TmBiTe3(11-20) surface [R3m, no. 160]; RPBE; RPBE-calculated adsorption energy E_ads for H2O: -0.98 eV
TbRh3Sn2 [P-3m1]; GGA-PBEsol; K0: 134 GPa
BaInAlTe4(010) surface [I222, no. 23], slab: large; the study of adsorption in HSE06 (starting from r2SCAN's structures); H adsorption energy (HSE06): 1.34 eV
Ga4Sb3As [P-43m], (111) surface; r2SCAN+rVV10 (remark: may be polar); γ_surf: 0.90 J m-2
monoclinic gallium(II) telluride [C2/m, no. 12], start: r²SCAN; GW (G0W0@r2SCAN); computed band gap: 1.62 eV [measured: band gap 1.69 eV (298 K)]
Ca5Sn2 [Cccm], (111) surface; r²SCAN (remark: perhaps lowered by a distortion); γ_surf: 0.65 J m-2
La5B4N9(120) surface [Pbcm, no. 57]; r²SCAN; γ_surf: 1.27 J m-2
MnAlCl6 [P1]; r2SCAN+rVV10; K0: 22 GPa
SrCa7Ti8O24(211) surface [I-4m2, no. 119]; r²SCAN; γ_surf: 1.23 J m-2
FeNi [Fd-3m, no. 227]; r²SCAN; formation enthalpy: -0.01 eV atom⁻¹
CaYCuSe3 [Cmcm, no. 63]; r²SCAN; formation enthalpy: -1.74 eV atom⁻¹
fergusonite neodymium niobate; HSE (remark: 4f levels left out); computed minimum direct band gap: 5.41 eV
Sr3Ir(031) surface [Pnma, no. 62]; r2SCAN+rVV10; γ_surf: 0.52 J m-2
MgTi3(110) surface [Pm-3m, no. 221]; r²SCAN; work function: 3.41 eV
bismuth oxysulfide (Bi2O2S) [Pnnm, no. 58], substitutional F impurity at the O site; a hydrogen-like model (on r2SCAN's band mass) (remark: a hydrogen-like estimate); EC − ED of the dopant: 0.00 eV; depth ΔE of the deepest defect level from the closer of Ec and Ev: 0.00 eV
Bi15PtV16O64 [I-4m2, no. 119]; r²SCAN; volume: 14.2 Å3/atom
Zn2SnS4 [I-42m, no. 121]; r2SCAN+rVV10; Wulff shape elongation: 1.21; flatness of the Wulff polyhedron: 1; surface energy weighted by Wulff facet area fractions: 0.53 J m-2; formation energy ΔEf for a 5 nm crystallite: -0.630 eV atom⁻¹; equilibrium morphology sphericity: 0.87
Au5Sn2 [C2/c], pH: 0; r²SCAN; potential for electrochemical adsorption of OH at the r²SCAN level: 0.02 V; electrosorption valency of OH (r2SCAN): -0.90
Zr2CoCuSn2(001) surface [P-4m2, no. 115], slab: large; r²SCAN; E_ads of CO (r2SCAN): -1.581 eV
Cs2Ag2SnTe4 [C222, no. 21], neutral Ag vacancy defect; r2SCAN+rVV10; change in net spin moment caused by a single vacancy: 0.00 Bohr magnetons
BiSb3Se6 [P21/m, no. 11]; r2SCAN+rVV10; volume: 27.9 Å3/atom
CaPbAl4O8 [Imm2, no. 44]; r²SCAN; density ρ: 4.46 g/cm^3; signed distance to the hull of all other phases (positive above): 24 meV atom⁻¹; atomization energy per atom: 6.00 eV atom⁻¹
PdTl2As [R3m, no. 160]; r2SCAN+rVV10; net magnetic moment μ: 0.00 μB per atom
LiFeSi3O8 [P-1, no. 2]; r2SCAN+U; density ρ: 2.86 g/cm^3; signed distance to the hull of all other phases (positive above): 38 meV atom⁻¹